* α-quartz SiO$_{2}$(10$\bar{1}$0) with a vicinal silanol density of 7.6 nm⁻², etch step (*O)2SiF2 + HCl(g) → (*O)SiClF2 + *OH (HCl breaking the Si-O back bond; once the site has reacted with 1 HF), periodic slab with a lateral area of 1.31 nm²: transition-state theory on HSE06-D3(BJ)//r²SCAN+rVV10 with a ωB97M-V cluster correction (remark: r2SCAN+rVV10 missed its lab check on barriers) log base 10 of the number of barrier crossings per second per open site from the gas at 25 °C and 1 Torr -19.9, log base 10 of the number of barrier crossings per second per open site from the gas at 250 °C and 1 Torr -10.5, log base 10 of the number of barrier crossings per second per open site from the gas at 600 °C and 1 Torr -5.5, decadic logarithm of the barrier-crossing rate constant in s⁻¹ from the adsorbed state at 25 °C -15.7, decadic logarithm of the barrier-crossing rate constant in s⁻¹ from the adsorbed state at 250 °C -4.0, decadic logarithm of the barrier-crossing rate constant in s⁻¹ from the adsorbed state at 600 °C 2.3